DFT results

formula, space group, case, method, remark, result
UNi4Zn, "F-43m, No. 216", "Mg substitutional on Zn, on 1 of 4 sublattice sites", LDA+SOC, -, density of states within about 0.4 eV of the Fermi level 1.301 states/eV per atom
CaIrFeGe2, "I-4m2, No. 119", "Ba substitutional on Ca, on 1 of 5 sublattice sites", r²SCAN+rVV10, -, density of states within about 0.4 eV of the Fermi level 0.559 states/eV per atom; spin polarisation near the Fermi level -11.78 %; net spin moment of the cell 13.43 μB; largest spin moment on one atom 2.824 μB
Co2Al3, "I4/mmm, No. 139", "Zn substitutional on Co, on 1 of 10 sublattice sites", GGA-PBEsol, -, density of states within about 0.4 eV of the Fermi level 0.435 states/eV per atom; spin polarisation near the Fermi level -7.47 %; net spin moment of the cell 3.845 μB; largest spin moment on one atom 0.622 μB
LaFeO3, "Imma, No. 74", "S substitutional on O (5-fold site), doped with 16.7% sulfur", r²SCAN, "doubtful: the average over energy may be far from the value at the Fermi level itself, and can even change the other way", density of states within about 0.4 eV of the Fermi level 0.189 states/eV per atom; spin polarisation near the Fermi level -57.61 %
Pt2Si3, "P6_3/mmc, No. 194", "Pb substitutional on Pt, doped with 6.25% lead", GGA-PBEsol, -, density of states within about 0.4 eV of the Fermi level 0.281 states/eV per atom
In2CuMnS4, "I-42m, No. 121", "neutral In monovacancy, calculated in a cell of 32 atoms", r²SCAN+rVV10, -, density of states within about 0.4 eV of the Fermi level 0.177 states/eV per atom; spin polarisation near the Fermi level -36.36 %; net spin moment of the cell 19.59 μB; largest spin moment on one atom 4.291 μB
Zr5N5O2, "C2/m, No. 12", -, HISS, -, density of states within about 0.4 eV of the Fermi level 0.075 states/eV per atom
Sn3CuO4, -, "As substitutional on O (next to 1 Cu) in a sheet, doped with 25% arsenic", HSE, -, density of states within about 0.4 eV of the Fermi level 0.181 states/eV per atom
MnSnIn4S8, "R3m, No. 160", -, HSE, not the ground state, density of states within about 0.4 eV of the Fermi level 0.140 states/eV per atom; spin polarisation near the Fermi level -3.49 %; largest spin moment on one atom 3.931 μB
MoReSn2S8, "P-6m2, No. 187", "W substitutional on Mo, on 1 of 4 sublattice sites", HSE06+D3(BJ), "doubtful: the cells may differ in a second way, such as a distortion that only some of them made, so their differences needn't come from the stated change", density of states within about 0.4 eV of the Fermi level 0.076 states/eV per atom
TiTaRuCo, Pmmm, "Pd substituting for Co, 1 in 8", r²SCAN, -, density of states within about 0.4 eV of the Fermi level 0.561 states/eV per atom; spin polarisation near the Fermi level 28.05 %; net spin moment of the cell 12.71 μB; largest spin moment on one atom 1.669 μB
Y2CoPtC, "P4/mmm, No. 123", "Ni substitutional on Co, on 1 of 6 sublattice sites", r²SCAN, -, density of states within about 0.4 eV of the Fermi level 0.449 states/eV per atom
Sr4Pd2LiCuAs4, "Imm2, No. 44", -, BEEF-vdW, -, density of states within about 0.4 eV of the Fermi level 0.392 states/eV per atom
Y6AuSe5, "C2/m, No. 12", "P substitutional on Se (site 3 of 3), doped with 20% phosphorus", HSE, -, density of states within about 0.4 eV of the Fermi level 0.337 states/eV per atom
Ti3Nb2Ru6Al, "Pmm2, No. 25", -, HISS, "doubtful: the average over energy may be far from the value at the Fermi level itself, and can even change the other way", density of states within about 0.4 eV of the Fermi level 0.193 states/eV per atom
fluorite-type AuAl2, -, "Sn substitutional on Au, doped with 12.5% tin", OFR2, -, density of states within about 0.4 eV of the Fermi level 0.237 states/eV per atom